Simulation summary

- diamond cubic Si, substitutional boron next to a cobalt interstitial, charge 0, spin 1, about C3v symmetry, nucleus: Si with 4 Si at 2.35 to 2.37 Å, 4.4 Å from the atom with the most spin, mean of 6 alike: DD-PBE0 on HSE06 geometries (remark: the isotropic part lacks core polarization) isotropic ²⁹Si hyperfine coupling a -4.49 MHz, axial ²⁹Si hyperfine coupling b (A∥ = a + 2b) -0.70 MHz